First-principles data

| Crystal | Functional | Remark | Rh–O distance in the transition state, breaking bond [Å] | net Bader charge of the adsorbate at the transition state [e] | ΔZPE‡ (forward) [eV] |
|---|---|---|---|---|---|
| the reaction RhO(CH2CHCHCH2)* → Rh(CH2CHCHCH2)* + O* on Rh(111) | rev-vdW-DF2 | the saddle has no imaginary mode on a rigid slab; DFT didn't follow the whole path | 2.17 | -0.59 | -0.01 |